DFT results

thermal ALD of CoAl on Al/Co-terminated CoAl(110) from CoCl2, then Al(CH3)3, doses: 10 Pa for 2 s then 100 Pa for 10 s, with 5 s purges
functional: a mean-field microkinetic model on r2SCAN+rVV10//rev-vdW-DF2 (worse than guessing on published processes)
remark: this model missed its lab check; growth from the precursor alone may be false; the slab's lower magnetic state isn't used; no growth of CoAl, with solid C favoured; that may be false, as this functional puts deposition too far uphill; not yet steady
net growth per cycle (GPC) of Al at 300 °C: 0.017 atoms/nm²
net growth per cycle (GPC) of Co at 300 °C: 0.00 atoms/nm²
net growth per cycle (GPC) of Al at 400 °C: 0.038 atoms/nm²
net growth per cycle (GPC) of Co at 400 °C: 0.038 atoms/nm²

thermal atomic layer deposition of Al₃Ta from sequential pulses of Ta(CH₃O)₅ and AlH₃(N(CH₃)₃) on the Al-terminated Al₃Ta(110) surface, doses: 10 Pa for 2 s then 100 Pa for 10 s, with 5 s purges
functional: a mean-field microkinetic model on RPBE//rev-vdW-DF2 (worse than guessing on published processes)
remark: this model missed its lab check; the model has no sink for the precursor's carbon, so any that stays limits growth; some by-products' volatility is assumed; saturation is unsure, as dense layers rebuild the surface; the cycles deposit an excess of the co-reactant's metal, off the film's composition, with solid Al2O3 favoured; the co-reactant alone keeps depositing its own metal
net growth per cycle (GPC) of Al at 200 °C: 100 atoms/nm²
net growth per cycle (GPC) of Ta at 200 °C: 0.24 atoms/nm²
net growth per cycle (GPC) of Al at 400 °C: 24000 atoms/nm²
net growth per cycle (GPC) of Ta at 400 °C: 0.18 atoms/nm²